Relaxed structures from a DFT study of a W vacancy near the interface of amorphous HfO2 on monolayer WSe2

They can include metastable forms and reference structures, such as a clean host or a free molecule. Learned potentials proposed many of the starting structures, and made any amorphous part.

A periodic cell (H8Hf50O104Se32W15, charge -2), relaxed in r2SCAN+rVV10:
209
Lattice="13.1978 0 0 0 11.4296 0 0 0 20.1295" pbc="T T T"
Se 8.934 0.807 1.452
Se 10.496 3.621 1.496
Se 5.375 6.402 1.548
Se 8.729 6.417 1.464
Se 12.081 6.474 1.544
Se 7.076 9.335 1.482
Se 10.393 9.335 1.521
Se 12.162 0.778 1.562
Se 7.066 3.464 1.603
Se 0.532 3.609 1.591
Se 3.742 3.556 1.632
Se 2.128 6.482 1.616
Se 0.506 9.339 1.603
Se 3.741 9.384 1.648
Se 2.175 0.731 1.692
Se 5.497 0.714 1.81
W 8.699 8.319 3.128
W 10.463 11.266 3.137
W 8.913 2.648 3.19
W 12.069 2.678 3.237
W 7.099 5.467 3.159
W 10.412 5.521 3.165
W 5.418 8.356 3.173
W 12.023 8.369 3.215
W 5.329 2.634 3.326
W 2.121 2.655 3.325
W 0.471 5.515 3.253
W 3.751 5.477 3.255
W 2.136 8.381 3.293
W 0.497 11.227 3.307
W 3.771 11.196 3.394
Se 7.102 9.421 4.652
Se 8.761 0.812 4.76
Se 7.163 3.553 4.816
Se 5.464 6.446 4.816
Se 8.733 6.441 4.81
Se 10.314 9.354 4.811
Se 12.008 0.767 4.911
Se 10.435 3.675 4.882
Se 2.103 6.46 4.914
Se 11.998 6.485 4.891
Se 0.445 9.298 4.939
Se 2.105 0.743 5.012
Se 0.456 3.635 4.951
Se 3.727 3.64 4.982
Se 3.829 9.263 4.973
Se 5.428 0.828 5.113
H 2.948 5.807 7.014
H 5.892 6.606 7.031
O 5.47 3.463 7.25
H 8.466 7.09 7.275
H 0.364 0.335 7.519
O 3.552 6.086 7.718
O 0.116 10.845 7.72
O 0.93 2.054 7.764
O 10.931 2.535 7.781
Hf 5.931 1.677 7.941
O 6.162 6.282 7.909
O 8.388 7.737 7.992
O 2.804 9.367 8.198
O 4.008 0.951 8.303
O 7.939 1.336 8.416
O 13.07 5 8.519
O 1.03 7.646 8.54
Hf 12.66 3.114 8.601
Hf 5.009 4.674 8.729
O 11.926 8.625 8.908
O 6.009 11.107 8.903
O 10.665 6.375 9.03
Hf 2.381 1.873 9.084
O 3.171 3.773 9.133
Hf 2.982 7.494 9.112
Hf 0.649 9.629 9.102
Hf 9.874 2.013 9.29
Hf 9.999 8.243 9.305
O 4.999 8.505 9.348
Hf 4.063 10.465 9.283
Hf 6.826 7.469 9.479
O 8.742 3.737 9.586
Hf 12.724 6.666 9.556
O 5.812 2.865 9.657
O 9.833 11.211 9.665
O 2.081 11.379 9.809
O 8.1 9.189 9.867
Hf 7.764 11.222 9.858
O 11.782 1.323 10.13
O 0.838 2.91 10.217
O 6.483 5.465 10.202
O 4.063 6.027 10.221
O 11.265 3.613 10.325
Hf 9.896 5.159 10.595
O 1.622 6.22 10.596
O 2.24 9.016 10.624
O 8.786 7.017 10.724
O 13.027 10.55 10.913
Hf 7.254 3.292 10.992
Hf 2.361 4.346 10.982
O 8.34 1.435 11.06
O 3.167 2.101 11.125
O 13.109 7.996 11.193
O 10.482 8.979 11.214
Hf 11.142 11.126 11.25
O 11.553 6.041 11.396
O 4.277 10.743 11.35
O 6.383 7.828 11.597
O 7.033 10.486 11.688
Hf 12.624 2.64 11.758
Hf 1.664 10.954 11.837
Hf 5.222 6.05 11.898
O 8.828 4.316 12.112
Hf 1.716 7.711 12.134
Hf 8.438 8.749 12.068
O 6.264 1.882 12.31
Hf 4.36 1.256 12.425
O 0.868 4.201 12.366
O 3.745 4.662 12.381
O 6.305 4.411 12.518
O 3.81 7.787 12.476
O 0.711 1.204 12.639
O 11.185 1.28 12.58
Hf 5.273 9.359 12.613
Hf 11.69 7.629 12.655
O 9.339 10.636 12.881
Hf 7.61 0.491 13.149
O 1.351 9.45 13.162
O 2.915 0.133 13.349
O 11.761 3.691 13.304
O 9.732 8.036 13.514
O 0.427 7.042 13.585
O 5.574 11.264 13.642
O 7.16 8.933 13.725
O 11.931 9.448 13.734
O 8.557 2.216 13.797
Hf 7.821 4.192 13.922
O 3.654 2.446 13.986
Hf 0.013 5.009 14.105
O 7.956 6.196 14.109
O 11.416 6.165 14.148
O 5.226 6.28 14.067
Hf 10.533 2.366 14.198
Hf 4.25 4.328 14.417
Hf 1.828 1.491 14.457
O 2.655 5.573 14.569
O 4.818 8.968 14.633
O 0.632 3.07 14.808
Hf 10.239 9.946 14.775
O 10.522 0.539 15.075
O 6.206 3.823 15.067
O 9.573 4.229 15.137
Hf 6.622 7.531 15.106
Hf 0.337 9.301 15.12
O 7.655 11.424 15.146
Hf 9.729 6.45 15.168
Hf 3.498 7.266 15.238
O 1.153 11.216 15.436
Hf 5.598 10.71 15.611
O 2.168 8.649 15.765
O 10.149 8.278 15.986
O 11.446 2.585 16.077
O 13.124 5.117 16.113
O 11.921 10.125 16.177
O 5.173 7.081 16.414
O 2.24 2.053 16.46
O 4.175 3.97 16.521
O 7.92 6.821 16.457
O 13.099 7.819 16.641
O 6.004 1.116 16.71
O 6.624 9.364 16.678
O 3.964 11.061 16.826
O 8.066 2.837 16.89
Hf 0.186 3.176 16.881
Hf 11.373 0.545 17.031
Hf 8.195 0.75 17.043
O 2.928 6.529 17.045
O 9.541 10.633 16.956
Hf 6.134 3.355 17.07
O 10.17 5.801 17.099
Hf 10.049 3.7 17.247
Hf 1.897 0.103 17.393
O 0.03 1.148 17.574
Hf 12.373 6.125 17.818
Hf 1.683 7.953 17.812
O 9.919 1.627 17.911
Hf 10.596 8.965 17.854
O 6.408 5.096 18.036
Hf 3.145 3.095 18.073
O 11.864 4.087 18.128
Hf 4.681 6.412 18.221
Hf 8.094 6.394 18.341
O 1.343 9.896 18.26
O 1.352 3.742 18.351
Hf 4.999 0.501 18.488
O 7.242 0.019 18.63
O 8.779 8.378 18.617
O 5.147 2.58 18.67
Hf 6.939 9.391 18.744
O 11.487 10.638 18.745
O 3.033 1.116 18.785
O 11.33 7.484 18.824
O 8.955 4.539 18.916
O 0.774 6.569 18.855
O 6.387 7.431 18.89
O 3.569 8.007 18.949
O 3.546 4.935 19.14
H 12.369 10.54 19.132
H 4.038 8.85 19.196
O 5.114 10.074 19.186
H 2.632 5.265 19.26
H 8.459 3.961 19.515

A periodic cell (H8Hf50O104Se32W15, charge -3, net moment 3 μB), relaxed in r2SCAN+rVV10:
209
Lattice="13.1978 0 0 0 11.4296 0 0 0 20.1295" pbc="T T T"
Se 8.835 0.76 1.466
Se 7.041 3.496 1.547
Se 10.445 3.587 1.502
Se 5.347 6.382 1.52
Se 8.711 6.408 1.45
Se 12.048 6.457 1.544
Se 7.071 9.348 1.509
Se 10.371 9.327 1.543
Se 2.112 0.726 1.647
Se 12.101 0.75 1.562
Se 3.712 3.531 1.612
Se 0.489 3.595 1.582
Se 2.096 6.47 1.604
Se 0.481 9.322 1.588
Se 5.448 0.692 1.702
Se 3.741 9.374 1.664
W 7.066 5.461 3.142
W 8.701 8.283 3.131
W 8.809 2.636 3.157
W 12.034 2.648 3.231
W 0.446 5.498 3.245
W 3.725 5.461 3.233
W 10.381 5.492 3.161
W 5.421 8.288 3.174
W 12.013 8.354 3.217
W 10.414 11.269 3.175
W 2.082 2.626 3.301
W 5.354 2.651 3.28
W 2.104 8.368 3.28
W 0.474 11.209 3.295
W 3.727 11.27 3.346
Se 7.063 9.314 4.738
Se 8.713 0.746 4.78
Se 7.134 3.567 4.807
Se 5.43 6.406 4.817
Se 8.705 6.418 4.809
Se 10.298 9.324 4.817
Se 11.994 0.75 4.914
Se 0.426 3.616 4.937
Se 3.716 3.602 4.941
Se 10.371 3.621 4.858
Se 2.087 6.447 4.901
Se 11.97 6.458 4.885
Se 0.432 9.285 4.936
Se 3.826 9.283 4.913
Se 2.076 0.738 5.005
Se 5.462 0.79 5.035
H 3.011 5.855 6.953
H 5.936 6.593 7.02
O 5.466 3.455 7.246
H 8.459 7.141 7.244
H 0.373 0.329 7.503
O 3.559 6.082 7.721
O 0.127 10.845 7.729
O 0.946 2.051 7.767
O 10.94 2.545 7.782
Hf 5.942 1.666 7.906
O 6.182 6.276 7.909
O 8.397 7.748 7.998
O 2.813 9.365 8.201
O 4.021 0.946 8.294
O 7.947 1.335 8.416
O 13.081 4.995 8.534
O 1.038 7.643 8.543
Hf 12.672 3.107 8.595
Hf 5.021 4.669 8.724
O 11.934 8.627 8.912
O 6.018 11.108 8.905
O 10.674 6.376 9.034
Hf 2.398 1.87 9.081
O 3.187 3.77 9.141
Hf 2.993 7.49 9.103
Hf 0.662 9.627 9.102
Hf 9.878 2.014 9.28
Hf 10.007 8.244 9.304
O 5.012 8.506 9.345
Hf 4.075 10.462 9.283
Hf 6.835 7.469 9.476
O 5.832 2.86 9.645
O 8.75 3.737 9.587
Hf 12.732 6.666 9.558
O 9.839 11.215 9.662
O 2.097 11.378 9.81
O 8.109 9.193 9.878
Hf 7.769 11.227 9.861
O 11.799 1.322 10.112
O 0.852 2.906 10.216
O 6.494 5.464 10.206
O 4.078 6.034 10.218
O 11.272 3.61 10.329
Hf 9.905 5.158 10.596
O 1.633 6.217 10.599
O 2.251 9.015 10.626
O 8.797 7.019 10.726
O 13.039 10.55 10.911
Hf 7.258 3.289 10.989
Hf 2.369 4.344 10.981
O 8.344 1.437 11.06
O 3.18 2.092 11.126
O 13.119 7.995 11.192
O 10.492 8.986 11.216
Hf 11.155 11.131 11.236
O 11.562 6.04 11.398
O 4.287 10.739 11.355
O 6.391 7.83 11.599
O 7.037 10.489 11.696
Hf 12.635 2.638 11.75
Hf 1.676 10.951 11.838
Hf 5.234 6.052 11.899
O 8.834 4.32 12.113
Hf 1.73 7.71 12.133
Hf 8.447 8.752 12.071
O 6.269 1.881 12.315
Hf 4.368 1.25 12.431
O 0.877 4.193 12.364
O 3.756 4.663 12.377
O 6.311 4.41 12.519
O 3.82 7.789 12.487
O 0.717 1.199 12.636
O 11.186 1.286 12.558
Hf 5.286 9.36 12.628
Hf 11.702 7.628 12.657
O 9.339 10.635 12.893
Hf 7.612 0.491 13.163
O 1.358 9.446 13.161
O 11.766 3.69 13.296
O 2.921 0.13 13.353
O 9.745 8.035 13.514
O 0.438 7.027 13.572
O 7.174 8.932 13.73
O 11.948 9.435 13.748
O 5.576 11.262 13.659
O 8.569 2.215 13.795
Hf 7.83 4.195 13.925
O 3.66 2.446 13.985
Hf 0.018 5.004 14.101
O 7.963 6.198 14.121
O 11.425 6.163 14.149
O 5.241 6.282 14.069
Hf 10.544 2.363 14.19
Hf 4.264 4.327 14.415
Hf 1.833 1.489 14.459
O 2.668 5.57 14.563
O 4.835 8.969 14.646
O 0.63 3.061 14.802
Hf 10.251 9.942 14.779
O 10.584 0.528 15.043
O 6.216 3.817 15.068
O 9.579 4.227 15.134
Hf 6.637 7.542 15.131
Hf 0.349 9.3 15.133
O 7.646 0.024 15.161
Hf 9.74 6.452 15.174
Hf 3.514 7.264 15.233
O 1.157 11.219 15.437
Hf 5.598 10.714 15.644
O 2.19 8.653 15.752
O 10.143 8.28 15.994
O 11.447 2.586 16.07
O 13.137 5.108 16.105
O 11.931 10.108 16.201
O 5.181 7.074 16.418
O 2.243 2.055 16.458
O 4.179 3.967 16.515
O 7.932 6.808 16.475
O 13.13 7.796 16.61
O 6.631 9.367 16.693
O 6.004 1.117 16.752
O 3.964 11.066 16.846
O 8.065 2.838 16.893
Hf 0.19 3.17 16.88
O 9.541 10.646 16.911
Hf 11.381 0.545 17.019
O 2.936 6.525 17.035
Hf 8.19 0.752 17.068
Hf 6.134 3.354 17.076
O 10.207 5.797 17.085
Hf 10.054 3.702 17.242
Hf 1.912 0.1 17.395
O 0.031 1.147 17.571
Hf 12.379 6.123 17.802
Hf 1.691 7.944 17.804
O 9.923 1.628 17.897
Hf 10.572 8.978 17.869
O 6.403 5.096 18.044
Hf 3.146 3.1 18.076
O 11.871 4.082 18.12
Hf 4.678 6.41 18.228
O 1.357 9.887 18.237
O 1.35 3.742 18.346
Hf 8.077 6.396 18.369
Hf 5 0.516 18.552
O 8.769 8.38 18.626
O 7.247 0.012 18.656
O 5.142 2.602 18.678
O 11.416 10.669 18.75
O 3.028 1.126 18.79
O 0.778 6.562 18.842
O 11.355 7.506 18.797
Hf 6.929 9.396 18.806
O 8.962 4.546 18.902
O 6.377 7.432 18.895
O 3.563 8 18.948
O 3.536 4.94 19.134
H 4.023 8.843 19.209
O 5.096 10.064 19.181
H 2.624 5.269 19.27
H 12.219 10.63 19.285
H 8.501 3.972 19.533

A periodic cell (H8Hf50O104Se32W15, charge -3, net moment 3 μB), relaxed in r2SCAN+rVV10:
209
Lattice="13.1978 0 0 0 11.4296 0 0 0 20.1295" pbc="T T T"
Se 8.838 0.756 1.479
Se 10.446 3.583 1.517
Se 5.347 6.378 1.536
Se 8.711 6.404 1.466
Se 7.07 9.344 1.526
Se 12.103 0.746 1.577
Se 3.713 3.526 1.629
Se 7.041 3.491 1.564
Se 0.49 3.591 1.598
Se 2.097 6.466 1.62
Se 12.048 6.453 1.559
Se 0.482 9.319 1.604
Se 10.371 9.323 1.558
Se 2.113 0.721 1.663
Se 5.449 0.688 1.722
Se 3.742 9.371 1.681
W 8.701 8.28 3.147
W 8.809 2.632 3.173
W 12.034 2.644 3.246
W 3.725 5.456 3.249
W 7.066 5.457 3.157
W 10.381 5.489 3.175
W 5.421 8.284 3.191
W 12.013 8.35 3.232
W 10.415 11.265 3.189
W 2.082 2.621 3.318
W 5.355 2.647 3.297
W 0.446 5.494 3.261
W 2.104 8.364 3.296
W 0.474 11.205 3.311
W 3.727 11.266 3.364
Se 8.712 0.742 4.793
Se 7.135 3.562 4.823
Se 5.431 6.401 4.833
Se 8.705 6.414 4.824
Se 7.064 9.309 4.756
Se 10.298 9.321 4.832
Se 11.993 0.747 4.929
Se 10.371 3.618 4.872
Se 2.087 6.442 4.917
Se 11.97 6.454 4.9
Se 3.827 9.278 4.931
Se 2.075 0.734 5.022
Se 0.426 3.612 4.952
Se 3.716 3.599 4.957
Se 0.432 9.281 4.953
Se 5.46 0.787 5.056
H 3.009 5.858 6.968
H 5.934 6.597 7.036
O 5.464 3.458 7.261
H 8.458 7.141 7.259
H 0.372 0.332 7.519
O 3.558 6.085 7.736
O 0.127 10.847 7.744
O 0.944 2.052 7.782
O 10.937 2.547 7.797
Hf 5.94 1.668 7.92
O 6.181 6.278 7.924
O 8.395 7.749 8.013
O 2.811 9.367 8.217
O 4.019 0.949 8.31
O 7.945 1.338 8.43
Hf 12.67 3.108 8.61
O 13.079 4.996 8.551
O 1.037 7.644 8.558
Hf 5.019 4.671 8.739
O 11.933 8.628 8.927
O 6.017 11.11 8.92
O 10.673 6.378 9.049
Hf 2.396 1.873 9.096
Hf 2.991 7.492 9.119
Hf 0.66 9.628 9.117
O 3.184 3.773 9.155
Hf 9.876 2.017 9.295
Hf 10.006 8.245 9.319
Hf 4.074 10.465 9.299
O 5.01 8.508 9.361
Hf 6.834 7.471 9.491
O 8.748 3.74 9.602
Hf 12.731 6.667 9.573
O 5.83 2.863 9.659
O 9.837 11.218 9.676
O 2.096 11.381 9.828
O 8.108 9.195 9.892
Hf 7.767 11.23 9.876
O 11.798 1.324 10.126
O 0.85 2.907 10.231
O 6.492 5.466 10.221
O 4.076 6.035 10.233
O 11.27 3.612 10.344
Hf 9.903 5.16 10.611
O 1.632 6.22 10.614
O 2.249 9.018 10.641
O 8.796 7.021 10.741
O 13.036 10.552 10.926
Hf 7.256 3.292 11.004
Hf 2.368 4.346 10.996
O 8.341 1.44 11.075
O 3.179 2.099 11.142
O 13.117 7.998 11.207
O 10.491 8.989 11.23
Hf 11.152 11.133 11.251
O 11.561 6.042 11.413
O 4.288 10.741 11.37
O 6.391 7.832 11.614
O 7.037 10.491 11.711
Hf 12.633 2.641 11.765
Hf 5.232 6.055 11.915
Hf 1.672 10.952 11.854
O 8.831 4.323 12.127
Hf 1.728 7.711 12.149
Hf 8.446 8.755 12.086
O 6.267 1.883 12.33
Hf 4.366 1.252 12.445
O 0.875 4.195 12.379
O 3.753 4.667 12.393
O 6.308 4.412 12.535
O 3.819 7.791 12.501
O 11.184 1.289 12.572
Hf 5.285 9.363 12.643
O 0.715 1.201 12.652
Hf 11.701 7.63 12.672
O 9.339 10.637 12.908
Hf 7.611 0.493 13.177
O 1.356 9.447 13.177
O 11.763 3.693 13.31
O 2.919 0.132 13.367
O 9.744 8.038 13.528
O 0.436 7.027 13.586
O 7.173 8.934 13.745
O 5.575 11.264 13.674
O 8.567 2.218 13.81
O 11.947 9.437 13.764
Hf 7.828 4.198 13.94
O 3.658 2.448 14
Hf 0.016 5.006 14.116
O 7.962 6.201 14.136
O 5.24 6.285 14.085
Hf 10.542 2.365 14.205
O 11.423 6.165 14.164
Hf 4.263 4.329 14.43
Hf 1.831 1.492 14.475
O 2.668 5.573 14.579
O 4.833 8.971 14.661
O 0.628 3.063 14.816
Hf 10.249 9.944 14.794
O 10.584 0.53 15.057
O 6.215 3.82 15.084
O 9.577 4.229 15.149
Hf 6.636 7.544 15.146
Hf 0.347 9.302 15.149
O 7.645 0.026 15.175
Hf 9.739 6.454 15.189
Hf 3.513 7.267 15.25
O 1.156 11.221 15.453
Hf 5.597 10.717 15.658
O 2.188 8.654 15.768
O 10.14 8.283 16.009
O 11.446 2.589 16.085
O 13.135 5.11 16.12
O 11.929 10.11 16.218
O 5.181 7.078 16.434
O 2.24 2.058 16.473
O 4.178 3.969 16.531
O 7.93 6.809 16.491
O 13.129 7.798 16.626
O 6.63 9.37 16.708
O 6.002 1.119 16.765
O 8.064 2.84 16.908
Hf 0.189 3.173 16.895
O 9.539 10.649 16.926
O 3.963 11.069 16.861
Hf 11.378 0.548 17.034
Hf 8.188 0.755 17.082
Hf 6.133 3.356 17.092
O 10.207 5.799 17.099
O 2.935 6.527 17.052
Hf 10.052 3.705 17.256
Hf 1.909 0.104 17.412
O 0.029 1.149 17.587
Hf 12.377 6.125 17.818
Hf 1.69 7.947 17.82
O 9.921 1.631 17.911
Hf 10.571 8.981 17.884
Hf 3.144 3.103 18.092
O 11.87 4.083 18.135
O 6.401 5.098 18.061
Hf 4.677 6.412 18.245
O 1.355 9.889 18.252
O 1.349 3.746 18.361
Hf 8.075 6.399 18.385
Hf 4.998 0.517 18.565
O 8.768 8.383 18.641
O 7.245 0.015 18.671
O 5.14 2.603 18.693
O 3.026 1.129 18.805
O 11.353 7.508 18.811
Hf 6.928 9.399 18.819
O 11.412 10.673 18.765
O 8.961 4.55 18.917
O 0.776 6.565 18.859
O 6.376 7.434 18.911
O 3.561 8.003 18.964
O 3.535 4.941 19.15
H 4.022 8.846 19.224
O 5.095 10.066 19.196
H 2.623 5.271 19.286
H 12.214 10.636 19.303
H 8.5 3.975 19.548

A periodic cell (H8Hf50O104Se32W15, charge +2, net moment 2 μB), relaxed in HSE06+D3(BJ):
209
Lattice="13.1978 0 0 0 11.4296 0 0 0 20.1295" pbc="T T T"
Se 12.072 0.654 1.546
Se 10.447 3.515 1.513
Se 5.357 6.277 1.547
Se 8.708 6.316 1.525
Se 2.066 0.631 1.598
Se 8.779 0.653 1.609
Se 7.036 3.429 1.577
Se 0.465 3.495 1.587
Se 3.686 3.475 1.588
Se 2.087 6.363 1.602
Se 12.033 6.355 1.589
Se 0.457 9.204 1.586
Se 3.741 9.246 1.636
Se 10.344 9.219 1.593
Se 5.382 0.635 1.699
Se 7.053 9.221 1.675
W 12.01 2.534 3.239
W 8.835 2.595 3.178
W 0.449 5.397 3.25
W 3.716 5.372 3.243
W 7.057 5.376 3.191
W 10.36 5.392 3.206
W 5.381 8.15 3.201
W 8.704 8.158 3.214
W 12.01 8.259 3.24
W 10.47 11.169 3.224
W 2.084 2.518 3.27
W 5.308 2.575 3.254
W 2.09 8.265 3.263
W 0.448 11.094 3.272
W 3.664 11.164 3.295
Se 8.697 0.637 4.717
Se 7.089 3.448 4.822
Se 7.028 9.157 4.794
Se 5.404 0.649 4.865
Se 12.027 0.658 4.944
Se 0.438 3.503 4.91
Se 3.696 3.495 4.936
Se 10.389 3.513 4.902
Se 5.396 6.281 4.853
Se 8.696 6.286 4.876
Se 2.078 6.353 4.901
Se 11.989 6.352 4.897
Se 0.441 9.19 4.935
Se 3.786 9.198 4.892
Se 10.319 9.219 4.864
Se 2.05 0.639 4.971
H 5.756 6.741 7.077
O 5.46 3.457 7.266
H 2.668 5.424 7.418
H 8.49 6.961 7.393
H 0.326 0.267 7.601
O 3.46 5.933 7.618
O 0.08 10.765 7.69
O 0.908 2.08 7.771
O 10.971 2.518 7.832
O 6.032 6.365 7.915
O 3.21 9.298 7.888
O 8.377 7.704 7.991
Hf 5.949 1.745 8.124
O 4.014 0.985 8.237
O 7.963 1.349 8.438
O 13.108 5.05 8.395
O 1.051 7.728 8.483
Hf 12.673 3.185 8.636
Hf 4.957 4.714 8.746
Hf 3.044 7.592 8.898
O 11.877 8.616 8.862
O 10.647 6.366 8.99
O 6.011 11.183 8.97
Hf 2.376 1.862 9.063
O 3.182 3.74 9.238
Hf 0.503 9.629 9.217
Hf 4.081 10.458 9.231
Hf 9.971 8.231 9.329
Hf 9.892 2.019 9.356
O 5.088 8.55 9.413
Hf 12.732 6.684 9.492
Hf 6.816 7.502 9.509
O 8.768 3.761 9.615
O 2.062 11.31 9.639
O 5.793 2.909 9.722
O 9.859 11.238 9.747
O 8.103 9.199 9.851
Hf 7.806 11.229 9.89
O 0.83 2.94 10.245
O 6.41 5.491 10.178
O 3.964 6.093 10.175
O 11.68 1.396 10.328
O 11.342 3.719 10.331
O 2.359 8.974 10.361
Hf 9.929 5.199 10.591
O 1.45 6.213 10.623
O 8.802 7.036 10.743
O 13.075 10.719 10.929
Hf 7.288 3.346 11.039
Hf 2.262 4.444 10.994
O 8.365 1.472 11.075
O 3.029 1.756 11.117
O 13.13 8.175 11.051
O 10.473 9.008 11.211
O 11.591 6.171 11.324
O 4.242 10.734 11.351
Hf 11.145 11.14 11.403
O 6.397 7.827 11.613
O 7.077 10.504 11.697
Hf 1.765 11.283 11.735
Hf 12.6 2.708 11.844
Hf 5.157 6.088 11.862
Hf 1.73 7.827 11.972
O 8.838 4.365 12.107
Hf 8.443 8.762 12.101
O 6.299 1.928 12.303
O 3.717 4.68 12.348
Hf 4.415 1.265 12.442
O 0.85 4.232 12.434
O 3.786 7.822 12.424
O 6.306 4.477 12.527
Hf 11.714 7.714 12.608
Hf 5.253 9.366 12.577
O 0.751 1.337 12.706
O 11.264 1.276 12.787
O 9.367 10.69 12.901
O 1.447 9.64 12.97
Hf 7.646 0.538 13.138
O 2.955 0.242 13.387
O 11.772 3.752 13.392
O 0.469 7.143 13.448
O 9.773 8.109 13.532
O 11.93 9.626 13.52
O 5.592 11.302 13.594
O 7.119 8.951 13.718
O 8.547 2.28 13.793
Hf 7.846 4.266 13.921
O 3.733 2.536 13.954
O 5.195 6.338 14.02
O 8.002 6.26 14.101
O 11.466 6.266 14.13
Hf 0.035 5.112 14.178
Hf 10.515 2.426 14.282
Hf 4.301 4.415 14.42
Hf 1.921 1.667 14.466
O 2.669 5.612 14.607
O 4.729 9.026 14.602
Hf 0.462 9.661 14.771
Hf 10.296 10.029 14.795
O 0.695 3.217 14.908
O 6.249 3.92 15.087
Hf 6.604 7.541 15.068
O 7.653 11.362 15.116
O 9.594 4.277 15.15
Hf 9.772 6.512 15.172
Hf 3.409 7.336 15.237
O 10.173 0.662 15.316
O 1.32 11.348 15.402
Hf 5.606 10.747 15.541
O 1.821 8.546 15.725
O 12.051 10.389 15.868
O 10.243 8.342 15.966
O 11.483 2.593 16.124
O 13.057 5.231 16.234
O 7.938 6.909 16.425
O 5.122 7.093 16.36
O 2.323 2.104 16.487
O 4.228 4.022 16.535
O 6.052 1.14 16.645
O 6.601 9.337 16.582
O 4.01 11.068 16.828
Hf 8.335 0.741 16.922
O 8.128 2.824 16.897
Hf 0.193 3.255 16.938
Hf 11.412 0.532 17.118
Hf 6.191 3.382 17.056
O 10.122 5.817 17.135
O 2.874 6.676 17.073
O 9.695 10.551 17.115
O 12.685 7.957 17.198
Hf 10.062 3.694 17.289
Hf 1.951 0.176 17.408
O 0.093 1.187 17.579
Hf 1.539 8.004 17.855
Hf 10.792 8.802 17.88
O 9.975 1.635 17.996
O 6.447 5.138 18.014
Hf 3.207 3.133 18.076
Hf 12.308 6.091 18.103
O 11.845 4.045 18.239
Hf 4.69 6.486 18.185
Hf 8.158 6.414 18.282
O 1.379 9.966 18.308
Hf 5.08 0.504 18.411
O 1.406 3.755 18.401
Hf 7.01 9.392 18.528
O 7.328 11.427 18.504
O 8.797 8.369 18.634
O 5.215 2.581 18.661
O 11.797 10.467 18.658
O 3.111 1.139 18.798
H 12.76 10.33 18.764
O 6.401 7.463 18.913
O 8.95 4.538 18.969
O 0.792 6.59 19.008
O 3.55 8.053 18.982
O 3.591 4.997 19.147
O 11.069 7.267 19.118
H 2.667 5.307 19.21
H 4.039 8.884 19.178
O 5.251 10.118 19.224
H 8.333 3.95 19.412
